[HSE06] tetragonal Y-Pd-Ag compound Y2PdAg [No. 123], (110) surface, 9.9 Å film: work function = 3.11 eV